First-principles data

Compound & Symmetry & Method & Result \\
\hline
Y3Sc3NiTe2 & P-62m & r2SCAN meta-GGA & dNN(Sc–Ni) 2.69 angstrom; dNN(Y–Ni) 3.11 angstrom; dNN(Y–Te) 3.16 angstrom \\
TlRb2GeBr5 & #36 & r2SCAN+rVV10 & mean net atomic charge of Rb from Bader analysis 0.85 e; mean net atomic charge of Tl from Bader analysis 0.66 e; mean net atomic charge of Ge from Bader analysis 0.98 e; mean net atomic charge of Br from Bader analysis -0.67 e \\
MgCu2S2 & #164 & r2SCAN meta-GGA & dNN(Cu–S) 2.35 angstrom; dNN(Mg–S) 2.62 angstrom \\
Cu2CeBaCl8 & #147 & r2SCAN+rVV10 & hole effective mass along [001] 14 m0 \\
Ti2NbAl5 & I4/mmm & r2SCAN meta-GGA & Ti 3d PDOS per atom integrated over occupied states 3.0; DOS-weighted average of E − EF over occupied Ti 3d states -1.46 eV; Nb 4d PDOS per atom integrated over occupied states 4.7; DOS-weighted average of E − EF over occupied Nb 4d states -2.61 eV; Al 3p PDOS per atom integrated over occupied states 2.2; DOS-weighted average of E − EF over occupied Al 3p states -3.72 eV \\
Ca5Cu6O12 & P2/c & r2SCAN meta-GGA & theoretical density 4.58 g/cm^3 \\
AuLa2Ca & #99 & r2SCAN meta-GGA & N(EF) 0.91 per eV per atom \\
In5Te & #8 & r2SCAN meta-GGA & theoretical density 6.65 g/cm^3 \\
RhCoYb2O6 & #12 & r2SCAN+U & cell volume per atom 10.8 Å3/atom \\
AuCu2Y6 & #71 & r2SCAN meta-GGA & ε2^inter(3 eV) 6.8; ε2^inter(5 eV) 5.2 \\
ScCoAl4 & Cmcm & r2SCAN meta-GGA & reflectivity at 450 nm 57 %; reflectivity at 550 nm 57 %; reflectivity at 633 nm 56 %; reflectivity at 650 nm 56 % \\
ordered WTe1.5Se0.5 & #187 & r2SCAN+rVV10 shifted to the HSE06 gap & static refractive index n(0) 3.76; electronic part of the relative permittivity (εel) 14.1; RI at 589 nm 4.30; optical anisotropy Δn in the long-wavelength limit 0.755; birefringence at 589 nm 0.830; direct optical absorption onset E_onset at 1 μm⁻¹ 1.39 eV \\
KTa3O12Te2 & #57 & r2SCAN meta-GGA & heat of formation -2.40 eV per atom \\
AuTi4C2P & #187 & r2SCAN meta-GGA & reflectance dip wavelength 560 nm; minimum reflectance of the dip 42 % \\
YbFe2P2 & I4/mmm & r2SCAN meta-GGA & mean net atomic charge of Yb from Bader analysis 1.47 e; mean net atomic charge of Fe from Bader analysis 0.13 e; mean net atomic charge of P from Bader analysis -0.86 e \\
CaFr2At4 & #139 & r2SCAN shifted to the HSE06 gap+SOC & direct optical absorption onset E_onset at 1 μm⁻¹ 2.96 eV; theoretical absorption edge offset above Eg 0.04 eV; direct optical absorption onset E_onset at 10 μm⁻¹ 3.87 eV; direct absorption coefficient at 589 nm 0.00 per μm; maximum theoretical PV efficiency for a 0.5-micrometer-thick absorber (direct absorption only) 5.0 % \\
BaCuF4 & Cmc21 & HSE06 hybrid DFT & theoretical direct band gap 4.52 eV \\
Cu2AuBr8 & C2/m & r2SCAN+U+rVV10 & Cu 3d PDOS per atom integrated over occupied states 9.6; occupied Cu 3d band centre relative to the VBM -2.62 eV; Au 5d PDOS per atom integrated over occupied states 9.2; occupied Au 5d band centre relative to the VBM -4.23 eV; Br 4p PDOS per atom integrated over occupied states 5.3; occupied Br 4p band centre relative to the VBM -2.25 eV \\
AlSc2 & #194 & r2SCAN meta-GGA & saturation magnetisation μ_0M_s 0.14 T; spin polarization at the Fermi level 53 % \\
Ag2SeO3 & #14 & GW (G0W0 from r2SCAN) & Z factor at the valence band edge 0.76; quasiparticle renormalization factor Z at the CBM 0.81 \\
IrCuS2 & #166 & HSE06 hybrid DFT & theoretical band gap Eg 2.03 eV \\
Li8Mn4O11 & P1 & r2SCAN+U & magnetic moment per atom 0.00 μB/atom \\
HgNa2Se2 & #139 & r2SCAN+rVV10 shifted to the HSE06 gap & n⊥c (λ = 589 nm) 2.00; real part of the refractive index for E ∥ c at 589 nm 2.79 \\
IrMgGe & #189 & r2SCAN meta-GGA & small-sphere absorption in water over the 400–700 nm range 16 μm²/μm³; small-sphere absorption in water over the 700–1350 nm range 5.7 μm²/μm³ \\